With rev-vdW-DF2, we obtain for MoCpN adsorbed on Mo(110) precovered with 10.7 O per nm² (simulation cell of 1.12 nm² in the surface plane) (remark: the layer has a lower arrangement that the search missed) a shortest Mo_ads–Mo_surf distance of 2.65 Å, a shortest adsorbate-to-substrate N–Mo bond distance of 2.01 Å, a r_max(Mo–C), adsorbate-internal bonds of 2.38 Å, a maximum C–C bond distance in the adsorbate of 1.43 Å and a molybdenum–nitrogen bond length in the adsorbate of 1.95 Å.